Simulation summary

an isolated slab with 6 metal-atom layers built from bulk ferroelectric Pca21 HfO₂ in the (001) orientation (polar axis: c, cell area: 26 Å², HCl uptake: 2 per face per cell, face labels: as-cut polarization) was studied in r²SCAN+rVV10 (remark: not checked against measurements), where its E_rel of the parent crystal (reference: bulk monoclinic P21/c) equals 44.8 meV per cation.